Task: estimate the r2SCAN+rVV10 result for Cu substituting for Bi (site 2 of 2) in rhombohedral BaBiO3 (space group R-3) (1 in 6) (remark: doubtful: it includes the strain energy of another functional's geometry).
Answer: substitution energy 1.84 eV

Q: What does SevenNet-0 (machine-learned potential) give for Zr substituting for Ti (next to 8 Mn) in Ti4Mn3Fe (space group P4/mmm) (1 in 16)?
A: The substitution energy is 0.88 eV.

Q: What does PET-OMat-S (machine-learned potential) give for the point defect Ag_Au in Ba2MgAu6Si (space group R-3m, no. 166) (1 of 18 replaced)?
A: The substitution energy is 0.59 eV.

Q: What does DFT-PBEsol give for the point defect Hf_Ti (14-fold site) in Ti5Si4 (space group P41212, no. 92) (1 of 20 replaced)?
A: The substitution energy is 0.47 eV.

Task: estimate the rVV10 result for the point defect P_Te in tetradymite Bi2Te2S (1 of 14 replaced).
Answer: substitution energy 1.37 eV

Task: estimate the DFT-PBEsol result for the point defect Y_Lu in M-type LuTaO4 (space group C2/c, no. 15) (1 of 4 replaced).
Answer: substitution energy -0.27 eV

Q: What does GAM give for the point defect Ga_Ge (site 1 of 3) in MgLa2Ir3Ge4 (space group C222, no. 21) (1 of 12 replaced) (remark: doubtful: it includes the strain energy of another functional's geometry)?
A: The substitution energy is 0.02 eV.

Task: estimate the hybrid DFT (HSE06) result for the point defect Nb_Hf in VHf2TaC4 (space group R-3m, no. 166) (1 of 8 replaced).
Answer: substitution energy 0.76 eV

Q: What does r2SCAN+D3(BJ)-ATM give for Ca substituting for Zr in rock-salt ZrC (space group Fm-3m) (1 in 16)?
A: The substitution energy is 4.41 eV.

Task: estimate the r2SCAN+rVV10 result for the point defect Se_N (4-fold site) in Hf2N2O (space group P21/m, no. 11) (1 of 16 replaced).
Answer: substitution energy 2.47 eV

Task: estimate the vdW-DF-cx result for the point defect Ni_Co in CoSi4 (space group P3121, no. 152) (1 of 6 replaced) (remark: doubtful: it includes the strain energy of another functional's geometry).
Answer: substitution energy 0.63 eV

Task: estimate the MACE-MPA-0 (machine-learned potential) result for the point defect La_Ca in Ca2Pt7GaSi3 (space group I-4m2, no. 119) (1 of 4 replaced).
Answer: substitution energy -0.69 eV